Simulation summary

Task: estimate the optB86b-vdW result for an antiparallel bilayer of CdI2-type ZnBr2 on HfSe2 midway between AbC AcB and AbC BaC stacking (sites lettered from the bottom, anions in capitals, strained to a common lattice) (remark: not checked against measurements).
Answer: electrostatic potential step Δφ across the slab (vacuum above minus below) 91.7 mV